DFT results

[LDA] CoNi2Al3 (P-3m1, No. 164), (10-10) face, t_film = 14.0 Å: theoretical band-gap energy = 0.00 eV